DFT results

Crystal; Symmetry; System; Method; Remark; Result
Sn2GeSi7C2; Cm; -; DFT (r2SCAN); -; density of states within about 0.4 eV of the Fermi energy 0.150 states/eV per atom
C15 Rh2Y; -; point defect V_Rh (q = 0), 24-atom cell; LAK; -; density of states within about 0.4 eV of the Fermi energy 0.665 states/eV per atom
GeSi2C2Sn; No. 156; -; DFT (LDA); doubtful; density of states within about 0.4 eV of the Fermi energy 0.118 states/eV per atom
NbHf3C4; No. 166; point defect S_C (next to 6 Hf), 1 in 16; DFT (LDA); -; density of states within about 0.4 eV of the Fermi energy 0.225 states/eV per atom
TiZrSi2; No. 26; point defect As_Si (next to 2 Si, 3 Ti and 4 Zr), 1 in 16; DFT (PBE); -; density of states within about 0.4 eV of the Fermi energy 0.369 states/eV per atom
CoMnTi2; No. 225; point defect V_Ti (q = 0), 32-atom cell; DFT (PBEsol); -; density of states within about 0.4 eV of the Fermi energy 0.675 states/eV per atom
InAgS2; No. 156; point defect Si_In, 1 in 9; DFT (r2SCAN); -; density of states within about 0.4 eV of the Fermi energy 0.148 states/eV per atom
ZnCd3; Immm; -; DFT (PBEsol); -; "density of states within about 0.4 eV of the Fermi energy 0.268 states/eV per atom; orientationally averaged unscreened plasma frequency 7.638 eV; ρ0λ averaged over transport directions 11.38 10⁻¹⁶ Ω m²"
Zr2HfCN2; No. 156; -; rSCAN; -; density of states within about 0.4 eV of the Fermi energy 0.276 states/eV per atom
SnTaS2; No. 194; -; optB88-vdW; doubtful; density of states within about 0.4 eV of the Fermi energy 0.272 states/eV per atom
NiFe3; No. 225; -; DFT (r2SCAN); -; "density of states within about 0.4 eV of the Fermi energy 0.628 states/eV per atom; spin polarisation of the electronic states near the Fermi level -57.51 %; Voigt–Reuss–Hill shear modulus 90.07 GPa; VRH Young's modulus 233.1 GPa; maximum atom-resolved spin moment 2.999 Bohr magnetons; isotropic Poisson ratio (VRH) 0.294"
Ni2B; No. 140; point defect Co_Ni, 25% Co; DFT (PBEsol); -; "density of states within about 0.4 eV of the Fermi energy 0.780 states/eV per atom; spin polarisation of the electronic states near the Fermi level -14.93 %; M_tot per cell 0.689 Bohr magnetons; maximum atom-resolved spin moment 0.538 Bohr magnetons"
Ga2PdPtLi4; No. 160; -; DFT (PBEsol); -; density of states within about 0.4 eV of the Fermi energy 0.327 states/eV per atom
TaSnS4; -; sheet; DFT (PBEsol); -; density of states within about 0.4 eV of the Fermi energy 0.323 states/eV per atom
AlB2-type NbB2; -; point defect C_B, under +1.2% of biaxial strain in the (0001) plane, 25% C; DFT (PBEsol); -; density of states within about 0.4 eV of the Fermi energy 0.401 states/eV per atom
fcc Pd; -; -; DFT (PBE); doubtful; density of states within about 0.4 eV of the Fermi energy 1.574 states/eV per atom
InTi2N MAX phase; -; -; SCAN; -; density of states within about 0.4 eV of the Fermi energy 0.500 states/eV per atom
Mg2Ni3Ga; R-3m; -; DFT (r2SCAN); -; density of states within about 0.4 eV of the Fermi energy 0.516 states/eV per atom
InHf3N4; No. 221; -; DFT (PBEsol); doubtful; density of states within about 0.4 eV of the Fermi energy 0.349 states/eV per atom
MoTaSe4; No. 187; point defect V_Mo (q = 0), 24-atom cell; PBE+D3(BJ); -; density of states within about 0.4 eV of the Fermi energy 0.703 states/eV per atom
Li; Im-3m; -; DFT (LDA); -; density of states within about 0.4 eV of the Fermi energy 0.493 states/eV per atom
ZrHf5N4; No. 6; -; rSCAN; -; density of states within about 0.4 eV of the Fermi energy 0.314 states/eV per atom
TiB; Pnma; -; r2SCAN+rVV10; -; density of states within about 0.4 eV of the Fermi energy 0.486 states/eV per atom
NbSrO3; No. 166; -; r2SCAN+rVV10; -; density of states within about 0.4 eV of the Fermi energy 0.237 states/eV per atom